Computed values

PBEsol gives SnGe3Si2N8 in Pm (under biaxial strain of +1.6% in the (001) plane) a distance from Si to its farthest first-shell neighbor of 1.824 Å and a strain perpendicular to the (001) plane of -1.085 %.